CuCo4AlSe8 (space group F-43m, No. 216) / DFT (r2SCAN) / electrons per atom (filled shells, Cu 3d) 9.7 / band centre from the valence band top (filled shells, Cu 3d) -2.26 eV / electrons per atom (filled shells, Co 3d) 7.7 / band centre from the valence band top (filled shells, Co 3d) -1.68 eV / electrons per atom (filled shells, Al 3p) 1.7 / electrons per atom (filled shells, Se 4p) 4.5
Ba2YPd4Sn3 (space group P-4m2, No. 115) / DFT (r2SCAN) / electrons per atom (filled shells, Sn 5s) 1.5 / band centre from the Fermi level (filled shells, Sn 5s) -7.46 eV / electrons per atom (filled shells, Sn 5p) 3.1 / band centre from the Fermi level (filled shells, Sn 5p) -2.42 eV
Y6Ag2Ge (space group P-62m) / DFT (r2SCAN) / electrons per atom (filled shells, Y 4d) 2.0 / band centre from the Fermi level (filled shells, Y 4d) -1.38 eV / electrons per atom (filled shells, Ag 4d) 9.7 / band centre from the Fermi level (filled shells, Ag 4d) -5.00 eV / electrons per atom (filled shells, Ge 4s) 1.3 / band centre from the Fermi level (filled shells, Ge 4s) -8.54 eV
PdNb4S8 (space group P6_3/mmc, No. 194) / DFT (r2SCAN) / electrons per atom (filled shells, Pd 4d) 8.9 / band centre from the Fermi level (filled shells, Pd 4d) -3.36 eV / electrons per atom (filled shells, Nb 4d) 4.1 / electrons per atom (filled shells, S 3p) 4.4 / band centre from the Fermi level (filled shells, S 3p) -3.76 eV
Ni6Pt5 (space group P1, No. 1) / DFT (r2SCAN) / electrons per atom (filled shells, Ni 3d) 8.7 / band centre from the Fermi level (filled shells, Ni 3d) -2.17 eV / electrons per atom (filled shells, Pt 5d) 9.0 / band centre from the Fermi level (filled shells, Pt 5d) -3.74 eV
Cs2U2O7 (space group C2/m, No. 12) / DFT (r2SCAN) / electrons per atom (filled shells, Cs 5p) 5.9 / band centre from the valence band top (filled shells, Cs 5p) -7.01 eV / electrons per atom (filled shells, U 6d) 1.7 / band centre from the valence band top (filled shells, U 6d) -3.37 eV / electrons per atom (filled shells, U 5f) 2.5 / band centre from the valence band top (filled shells, U 5f) -2.05 eV
C15H11NO2S (space group P-1, No. 2) / r2SCAN+rVV10 / electrons per atom (filled shells, N 2p) 3.6 / band centre from the valence band top (filled shells, N 2p) -5.59 eV / electrons per atom (filled shells, S 3p) 3.8 / band centre from the valence band top (filled shells, S 3p) -2.28 eV
C14H10CoN8O2 (space group C2/m, No. 12) / r2SCAN+rVV10 / electrons per atom (filled shells, N 2p) 3.1 / band centre from the valence band top (filled shells, N 2p) -4.89 eV / electrons per atom (filled shells, H 1s) 0.6 / band centre from the valence band top (filled shells, H 1s) -6.83 eV
CaMg14VO16 (space group Pmmm, No. 47) / r2SCAN+U / electrons per atom (filled shells, V 3d) 3.6 / band centre from the valence band top (filled shells, V 3d) -1.18 eV / electrons per atom (filled shells, O 2p) 5.5 / band centre from the valence band top (filled shells, O 2p) -5.08 eV
TaFeIrZn (space group F-43m, No. 216) / DFT (r2SCAN) / electrons per atom (filled shells, Ta 5d) 4.2 / band centre from the Fermi level (filled shells, Ta 5d) -3.08 eV / electrons per atom (filled shells, Fe 3d) 6.9 / band centre from the Fermi level (filled shells, Fe 3d) -2.16 eV / electrons per atom (filled shells, Ir 5d) 8.1 / band centre from the Fermi level (filled shells, Ir 5d) -3.51 eV
Pb2PtCl6 (space group P21/c) / r2SCAN+rVV10 / electrons per atom (filled shells, Pb 6s) 2.0 / band centre from the valence band top (filled shells, Pb 6s) -6.80 eV / electrons per atom (filled shells, Pb 6p) 1.2 / electrons per atom (filled shells, Pt 5d) 8.6 / band centre from the valence band top (filled shells, Pt 5d) -1.85 eV / electrons per atom (filled shells, Cl 3p) 5.4
Tl2Pb3HgCl8 (space group R3m, No. 160) / r2SCAN+rVV10 / electrons per atom (filled shells, Tl 6s) 2.0 / band centre from the valence band top (filled shells, Tl 6s) -4.18 eV / electrons per atom (filled shells, Tl 6p) 0.6 / electrons per atom (filled shells, Pb 6s) 2.0 / band centre from the valence band top (filled shells, Pb 6s) -6.88 eV / electrons per atom (filled shells, Pb 6p) 1.2
LaMnGaO5 (space group Pbam, No. 55) / r2SCAN+U / electrons per atom (filled shells, Ga 4s) 0.5 / band centre from the valence band top (filled shells, Ga 4s) -5.47 eV / electrons per atom (filled shells, Ga 4p) 0.7 / band centre from the valence band top (filled shells, Ga 4p) -3.32 eV / electrons per atom (filled shells, O 2p) 4.9 / band centre from the valence band top (filled shells, O 2p) -2.25 eV
SrAlSi (space group P-6m2, No. 187) / DFT (r2SCAN) / electrons per atom (filled shells, Al 3p) 2.5 / band centre from the Fermi level (filled shells, Al 3p) -3.17 eV / electrons per atom (filled shells, Si 3p) 3.5 / band centre from the Fermi level (filled shells, Si 3p) -2.97 eV
Pb3Ga3Ge2SbO14 (space group P321, No. 150) / DFT (r2SCAN) / electrons per atom (filled shells, Pb 6s) 1.9 / band centre from the valence band top (filled shells, Pb 6s) -5.21 eV / electrons per atom (filled shells, Pb 6p) 0.8 / band centre from the valence band top (filled shells, Pb 6p) -2.91 eV / electrons per atom (filled shells, Ga 4s) 0.5 / band centre from the valence band top (filled shells, Ga 4s) -6.14 eV
Cu6FeGeS8 (space group F-43m, No. 216) / DFT (r2SCAN) / electrons per atom (filled shells, Cu 3d) 9.6 / band centre from the Fermi level (filled shells, Cu 3d) -2.33 eV / electrons per atom (filled shells, Fe 3d) 6.2 / band centre from the Fermi level (filled shells, Fe 3d) -3.77 eV / electrons per atom (filled shells, Ge 4s) 1.3 / band centre from the Fermi level (filled shells, Ge 4s) -10.55 eV
Ag2Bi (space group Fd-3m, No. 227) / DFT (r2SCAN) / electrons per atom (filled shells, Ag 4d) 9.9 / band centre from the Fermi level (filled shells, Ag 4d) -4.75 eV / electrons per atom (filled shells, Bi 6s) 2.0 / band centre from the Fermi level (filled shells, Bi 6s) -10.91 eV / electrons per atom (filled shells, Bi 6p) 3.3 / band centre from the Fermi level (filled shells, Bi 6p) -3.13 eV
MgMn4Si8O22 (space group P1, No. 1) / r2SCAN+U / electrons per atom (filled shells, Mn 3d) 5.0 / band centre from the valence band top (filled shells, Mn 3d) -3.56 eV / electrons per atom (filled shells, Si 3p) 0.9 / band centre from the valence band top (filled shells, Si 3p) -6.40 eV / electrons per atom (filled shells, O 2p) 5.2 / band centre from the valence band top (filled shells, O 2p) -4.63 eV
AlPSe4 (space group P222) / r2SCAN+rVV10 / electrons per atom (filled shells, Al 3p) 1.7 / electrons per atom (filled shells, P 3p) 2.9 / electrons per atom (filled shells, Se 4p) 4.4 / band centre from the valence band top (filled shells, Se 4p) -2.46 eV
C12H8Cl2FeN4 (space group P2_1/c, No. 14) / r2SCAN+rVV10 / electrons per atom (filled shells, H 1s) 0.6 / band centre from the valence band top (filled shells, H 1s) -7.40 eV / electrons per atom (filled shells, Cl 3p) 5.6 / band centre from the valence band top (filled shells, Cl 3p) -3.65 eV
C10H8Cl4O6Pb (space group C2/c, No. 15) / r2SCAN+rVV10 / electrons per atom (filled shells, C 2p) 2.5 / band centre from the valence band top (filled shells, C 2p) -5.27 eV / electrons per atom (filled shells, O 2p) 4.7 / band centre from the valence band top (filled shells, O 2p) -3.38 eV / electrons per atom (filled shells, Cl 3p) 5.0 / band centre from the valence band top (filled shells, Cl 3p) -3.14 eV
DyPd2Ge (space group Pnma, No. 62) / DFT (r2SCAN) / electrons per atom (filled shells, Dy 5d) 2.0 / band centre from the Fermi level (filled shells, Dy 5d) -2.87 eV / electrons per atom (filled shells, Pd 4d) 9.3 / band centre from the Fermi level (filled shells, Pd 4d) -3.57 eV / electrons per atom (filled shells, Ge 4s) 1.3 / band centre from the Fermi level (filled shells, Ge 4s) -9.48 eV
La4AsN2Te2 (space group C2/m, No. 12) / r2SCAN+rVV10 / electrons per atom (filled shells, La 5d) 1.8 / band centre from the valence band top (filled shells, La 5d) -2.40 eV / electrons per atom (filled shells, La 4f) 0.2 / band centre from the valence band top (filled shells, La 4f) -1.18 eV / electrons per atom (filled shells, As 4s) 1.6 / band centre from the valence band top (filled shells, As 4s) -9.40 eV
Na2CeAg2S4 (space group C2/m, No. 12) / DFT (r2SCAN) / electrons per atom (filled shells, Ag 4d) 9.8 / band centre from the valence band top (filled shells, Ag 4d) -3.60 eV / electrons per atom (filled shells, Ce 5d) 2.2 / electrons per atom (filled shells, Ce 4f) 1.0 / band centre from the valence band top (filled shells, Ce 4f) -1.04 eV / electrons per atom (filled shells, S 3p) 4.8